crystal, symmetry, case, theory, nuclear quadrupole coupling constant (NQCC) of gallium-69 [MHz], net unpaired spin inside the atomic Voronoi polyhedron [electrons]
wurtzite GaN, P63mc, "Fe on Ga's site next to interstitial N, charge -1, spin 3/2, about Cs symmetry, nucleus: Ga with 4 N at 1.86 to 1.94 Å, 3.35 Å from the atom with the most spin, mean of 2 alike", PBEsol on HSE06 geometries, -13.5, 0.007